Simulation summary

hybrid DFT (HSE06) gives Hf on Y's site next to a vacancy of Y in cubic Y2O3 (Ia-3) (charge -1, spin 1/2, on the Y site with 6 O at a mean 2.28 Å and the Y site with 6 O at a mean 2.28 Å, about C1 symmetry, nucleus: O with 4 Y at 2.26 to 2.33 Å, 2.79 Å from the atom with the most spin) (remark: this charge is never the stable one) a p-projected spin magnetization within the atom's PAW sphere of 0.037 electrons. hybrid DFT (HSE06) gives a Cd$_{\mathrm{Ge}}$ center in rutile GeO$_{2}$ (charge -1, spin 1/2, about D2h symmetry, nucleus: O with 2 Ge at 1.83 to 1.85 Å and 1 Cd at 2.07 Å, 2.07 Å from the atom with the most spin, mean of 4 alike) a p-projected spin magnetization within the atom's PAW sphere of 0.159 electrons. hybrid DFT (HSE06) gives Ag on Ga's site in β-Ga2O3 (C2/m) (charge 0, spin 1, on the Ga site with 6 O at a mean 2.00 Å, about Cs symmetry, nucleus: O with 2 Ga at 1.83 to 1.93 Å and 1 Ag at 2.11 Å, 2.11 Å from the atom with the most spin, mean of 2 alike) a p-projected spin magnetization within the atom's PAW sphere of 0.200 electrons. hybrid DFT (HSE06) gives Cl$_{\mathrm{O}}$–Si$_{\mathrm{Al}}$ in alpha-Al$_{2}$O$_{3}$ (charge +1, spin 1/2, about C1 symmetry, nucleus: O with 1 Si at 1.68 Å and 3 Al at 1.88 to 2.12 Å, 1.68 Å from the atom with the most spin) (remark: this charge is never the stable one) a p-projected spin magnetization within the atom's PAW sphere of 0.035 electrons. hybrid DFT (HSE06) gives C on O's site next to S on O's site in monoclinic HfO2 (P21/c) (charge +1, spin 1/2, on the O site with 3 Hf at a mean 2.08 Å and the O site with 3 Hf at a mean 2.08 Å, about C1 symmetry, nucleus: O with 3 Hf at 2.04 to 2.14 Å, 2.77 Å from the atom with the most spin) a p-projected spin magnetization within the atom's PAW sphere of 0.014 electrons. hybrid DFT (HSE06) gives Hf$_{\mathrm{Al}}$–V$_{\mathrm{Al}}$ in w-AlN (charge +1, spin 3/2, about Cs symmetry, nucleus: N with 2 Al at 1.84 Å and 1 Hf at 1.96 Å, 3.27 Å from the atom with the most spin) (remark: the ground state is unsure) a p-projected spin magnetization within the atom's PAW sphere of 0.105 electrons. hybrid DFT (HSE06) gives F$_{\mathrm{O}}$–N$_{\mathrm{O}}$ in hafnium zirconium oxide HfZrO$_{4}$ (Pc) (polar orthorhombic phase, Hf and Zr in alternate (001) planes, charge +1, spin 1/2, on the O site with 1 Hf and 2 Zr at a mean 2.11 Å and the O site with 2 Hf and 1 Zr at a mean 2.11 Å, about C1 symmetry, nucleus: O with 2 Hf at 2.14 to 2.23 Å and 2 Zr at 2.14 to 2.26 Å, 2.79 Å from the atom with the most spin) (remark: this charge is never the stable one) a p-projected spin magnetization within the atom's PAW sphere of 0.019 electrons. hybrid DFT (HSE06) predicts that Ga$_{\mathrm{Si}}$–Sn$_{\mathrm{Si}}$ in alpha-quartz SiO$_{2}$ (P3$_{2}$21) (charge 0, spin 1/2, about C1 symmetry, nucleus: O with 1 Si at 1.60 Å and 1 Ga at 1.78 Å, 2.68 Å from the atom with the most spin) has a p-projected spin magnetization within the atom's PAW sphere of 0.057 electrons. hybrid DFT (HSE06) predicts that a Tc$_{\mathrm{Si}}$ center in beta-Si$_{3}$N$_{4}$ (P6$_{3}$/m) (charge +1, spin 1, about Cs symmetry, nucleus: N with 2 Si at 1.76 Å and 1 Tc at 1.92 Å, 1.92 Å from the atom with the most spin) has a p-projected spin magnetization within the atom's PAW sphere of 0.076 electrons. hybrid DFT (HSE06) gives As on N's site next to Be on Ga's site in wurtzite GaN (P63mc) (charge 0, spin 1/2, about Cs symmetry, nucleus: Be with 3 N at 1.73 Å and 1 As at 2.28 Å, part of the defect, 2.28 Å from the atom with the most spin) a p-projected spin magnetization within the atom's PAW sphere of 0.022 electrons. hybrid DFT (HSE06) gives a Ni$_{\mathrm{Ti}}$ center in anatase TiO$_{2}$ (charge +2, spin 1, about C2 symmetry, nucleus: O with 3 Ti at 1.91 to 2.00 Å, 2.72 Å from the atom with the most spin, mean of 2 alike) (remark: a lower, rearranged state exists) a p-projected spin magnetization within the atom's PAW sphere of 0.030 electrons. hybrid DFT (HSE06) gives F$_{\mathrm{O}}$–Mg$_{\mathrm{Ti}}$ in tetragonal SrTiO$_{3}$ (I4/mcm) (charge 0, spin 1/2, on the O site with 4 Sr and 2 Ti at a mean 2.49 Å, about C1 symmetry, nucleus: O with 1 Ti at 2.02 Å, 1 Mg at 2.04 Å and 3 Sr at 2.72 to 2.83 Å, with the most spin) (remark: this charge is never the stable one; some of the distortion may be the host's own) a p-projected spin magnetization within the atom's PAW sphere of 0.598 electrons.